First-principles data

With SCAN+rVV10, we obtain for GeO2 (space group Fm-3m) a ΔE (vs. Pa-3 phase) of 525.7 meV/atom.